DFT results

Formula & Space group & Functional & Mixing energy relative to CaF$_{2}$ and PbF$_{2}$ in the Fm$\bar{3}$m structure [meV atom⁻¹] \\
\hline
CaPbF$_{4}$ & P4/mmm & RPA@r2SCAN & 27.52 \\